Calculated properties

Q: What does r2SCAN+rVV10 give for a surface Rh atom (bonded to 9 Rh, and to Ti of the adsorbate; 0.1 Å above the adsorbate-free surface's top heavy atom) beside reacted TiI4 (split into I3Ti (on Rh) and I (on Rh)) on adsorbate-free Rh(111) (coverage 1.01 × 10¹⁴ cm⁻²) (remark: other products may be lower)?
A: The smallest bonded Rh–Rh distance is 2.64 Å, the upper end of the Rh–Rh bond-length range is 2.78 Å and the bond length between surface Rh and adsorbate Ti is 2.22 Å.

Q: What does HISS give for 2 H at a regular Si–Si bond near the interface of SiO2 on Si0.75Ge0.25(001) held at the Si lattice constant by strain (in the Si0.75Ge0.25, 1.5 Å away from interface 1) (remark: one site in one model; not checked against measurements)?
A: The energy required to remove 2 H as free atoms, with the charge staying at +2 is 4.28 eV.

Task: estimate the harmonic transition-state theory on r2SCAN+rVV10//rev-vdW-DF2 result for the elementary step NH3* + F* → NH2* + HF* on Si/Ti-terminated Ti5Si3(0001) (remark: the same calculation in rev-vdW-DF2 missed its lab check on barriers; run without spin, with rev-vdW-DF2's change with spin added; the program warned about an electronic state).
Answer: log10 of the forward rate constant in site⁻¹ s⁻¹ at 200 °C and unit coverages -9.1, log10 of the forward rate constant in site⁻¹ s⁻¹ at 300 °C and unit coverages -5.1, log10 of the forward rate constant in site⁻¹ s⁻¹ at 400 °C and unit coverages -2.3 and log₁₀(k_−1/s⁻¹), reverse step, per site with θ = 1 for each reacting adsorbate, T = 300 °C 9.6

Q: What does DD-r2SCAN give for Ti on Hf's site in HfZrO4 (Pc) (net spin 1 μB at charge +1 and 0 μB at charge 0) (remark: the same atoms are lower as another defect; from an extrapolated curve; such values missed their lab check)?
A: The reorganisation energy λ for q = +1, starting at the q = 0 equilibrium geometry is 1.21 eV and the Huang–Rhys factor on the q = +1 potential energy surface, starting from the q = 0 structure is 35.

Q: What does PBEsol give for CuInP2Se6 (monolayer, CuInP2S6-type) (-2% equibiaxial strain, geometry optimization from a polar initial guess, dipole moment upward) (remark: the same calculation in r2SCAN+rVV10 missed its lab check; another form is lower than the polar one)?
A: The height of the mobile cation above the layer's middle is 1.267 Å.

Task: estimate the RPBE-D3//r2SCAN+rVV10 result for atomic N adsorbed on fluorinated wurtzite ZnO(0001), with 5.6 bridging F per nm² (coverage of 0.92 × 10¹⁴ cm⁻²) (remark: not checked against measurements; the slab has an unscreened polarization field; a bond of the surface opens).
Answer: adsorption energy E_ads (negative = exothermic) -1.70 eV and adsorption energy per half N2 molecule consumed, free N2 as reference 3.35 eV

Q: What does detailed balance with unit sticking on optB88-vdW//rev-vdW-DF2 give for Co(CH2CHCH2)(CO)3 adsorbed on Co(0001) (remark: the same calculation in rev-vdW-DF2 missed its lab check on binding energies; a ligand is bound by another atom than usual)?
A: The log₁₀ of the desorption rate coefficient in s⁻¹ at 200 °C is -7.8, the log₁₀ of the desorption rate coefficient in s⁻¹ at 300 °C is -3.1 and the log₁₀ of the desorption rate coefficient in s⁻¹ at 400 °C is 0.1.

Q: What does r2SCAN+rVV10 give for the band of the Si-H stretch of SiH bonded to two Ge and Si (2 modes per cell) at the reacting site before the step H* + H* → H2(g) (at the two atoms of one dimer (Si-H and Si-H)) on otherwise clean Si0.25Ge0.75(001)-2×1 (2.5 nm² per periodic cell)?
A: The average length of the stretching bonds is 1.491 Å and the Cartesian IFC between the bonded atoms in the bond direction is 16.3 eV/Å².

Q: What does ωB97X-D3(BJ) give for the gas-phase reaction Rh(Me-amd)(CO)2 + H2S → RhH(Me-amd)(SH)(CO)2 (Me-amd: N,N'-dimethylacetamidinate)?
A: The ΔS‡(298 K, 1 bar) relative to separated reactants on the singlet surface is -148.7 J/(mol K) and the zero-point energy correction to the activation enthalpy from separated reactants (singlet pathway) is 0.5 kJ/mol.

Task: estimate the r²SCAN result for Mn substituting for Ti at the (131) twin boundary in C54 TiSi2 (solute coverage 2.74 nm⁻², axes a < b < c) (remark: the functionals differ on the solute's moment).
Answer: μ(Mn solute) 2.26 μ_B

Task: estimate the r²SCAN result for an added Ir atom in zirconium(III) nitride (Fm-3m) (occupying a N site after displacing its N atom).
Answer: QTAIM atomic charge q(Ir) -1.52 e, atomic magnetic moment of iridium 0 μ_B, defect relaxation volume 27.3 Å³, d_min(Ir-N) 1.98 Å and d_min(Ir-Zr) 2.42 Å

Q: What does r²SCAN give for one monolayer of Ge2SSe in the SnS structure type, oriented with Ge,S above and Ge,Se below (optimized after seeding polar displacements) (remark: not checked against measurements)?
A: The mean effective charge of a metal cation over its polar off-centre shift is 4.1 e.